1. hexagonal HfSSe [P6₃mc]: LDA+SOC electron effective mass m* 0.50 m0
2. monoclinic ScGa₂AlN₄ [Pm], [100], [010] shear strain component = +2.25%: r²SCAN (remark: doubtful) hole conductivity effective mass (directional harmonic mean) 0.702 m0
3. L12 Ag₃In, uniaxially strained by -1.2% along [110]: LDA (VWN) average DOS within approximately ±0.2 eV of the Fermi level 0.298 states/eV per atom, average v_F 12.19 10⁵ m/s
4. trigonal PoPBr [P3m1]: r2SCAN+rVV10 formation energy from the elements -0.1 eV per atom
5. tetragonal Ta₃Mo₄ [I4/mmm]: PBEsol formation energy from the elements -0.2 eV per atom
6. Ag2TiCl6 [R-3]: rev-vdW-DF2 bulk modulus 25 GPa
7. Zr2PtCo [P21/m]: MACE-MPA-0 (machine-learned potential) Hill shear modulus 41.24 GPa, Young's modulus (Voigt–Reuss–Hill average) 112.9 GPa, Poisson's ratio from the Hill-averaged bulk and shear moduli 0.369, speed of sound (longitudinal, polycrystalline) 4.432 km/s, speed of sound (shear waves, polycrystal) 2.018 km/s, θ_D^el 258.9 K
8. monoclinic Mo₄SSe₆Te [Cm]: GFN1-xTB (tight binding) (remark: doubtful: it relaxed to a cell whose proportions differ from the given one's by over 8%) electron effective mass m* 0.95 m0
9. trigonal V₂Pt₃S₄Se₆ [P3m1]: r2SCAN+D3(BJ) magnetization M 0.2 μB per atom
10. tetragonal Bi₂FeAlO₆ [P4/mmm]: r²SCAN reflectivity at 589 nm 27.76 %, RI at 589 nm 3.227, extinction coefficient κ (λ = 589 nm) 0.024, RI at 193 nm 1.773, extinction coefficient κ (λ = 193 nm) 2.224
11. tetragonal Mo₂Mn [I4/mmm]: OFR2 (remark: not the ground state) calculated E_g 0.0 eV
12. monoclinic C₂MgN₂Se₂ [P2₁/c]: rVV10 formation energy from the elements -0.1 eV per atom
13. CoPtAl6 [P-6m2]: EAM (force field) volume per atom 17 A^3/atom
14. monoclinic Ag₃TiF₇ [Cm]: PET-OMat-S (machine-learned potential) volume per atom 16 A^3/atom
15. Cd3Zn5S6Te2 [P3m1]: HSE06 calculated E_g 1.2 eV
16. monoclinic SrPbSCl₂ [P2/m]: HSE06 (remark: doubtful: it includes the strain energy of another functional's geometry) formation energy from the elements -1.7 eV per atom
17. monoclinic Si₂HCl₅ [P2₁/c], under uniaxial strain of +3.6% in the [001] direction, other dimensions fixed: PBE0 calculated E_g 6.9 eV
18. monoclinic GaB₃NP₃ [Pm]: PBEsol calculated E_g 0.0 eV
19. tetragonal BaAuZn₂Ga [I4mm]: PBEsol formation energy from the elements -0.4 eV per atom
20. trigonal SiSn [P3̄m1], uniaxially strained by -2% along [112̄0]: SG4 elastic strain energy 3.513 meV/atom, applied uniaxial stress (σ > 0 for tension) -2.119 GPa
21. monoclinic La₃Pd₂Ge₄ [C2/m], uniaxially strained by -1% along [010]: MACE-MPA-0 (machine-learned potential) volume per atom 24 A^3/atom
22. monoclinic Sr₂Ti₂SnO₈ [C2/m], cell parameters taken from Ca₂Ti₂SnO₈: LC-ωPBE calculated minimum vertical band gap 10.46 eV
23. monoclinic Cu₂HgIn₂Se₅ [Cm]: SG4 formation energy from the elements -0.3 eV per atom
24. tetragonal Pd₆SbTe₂ [I4mm], under an applied pressure of 7.5 GPa: HSE06 volume per atom 18 A^3/atom